Calculated properties

We ran ωB97M-V/SMD//B3LYP-D4 on the second intermediate in the aqueous cleavage of the Sc-O bond of Sc(OH)2(H2O)-OSi(OH)3 (a cluster model of a silicate of Sc) by HCl (3 further explicit waters, etchant at 1 mol/L, its parts already together, a path on which the metal first binds the new group; at this point: with the bond whole and a new group other than water on the metal) and found that its Sc–O(leaving group) Wiberg bond index is 0.24, its IAO charge on the central Sc atom is 1.26 e, its IAO partial charge of the leaving oxygen atom is -0.87 e and its new-bond Sc–Cl Wiberg index is 0.60.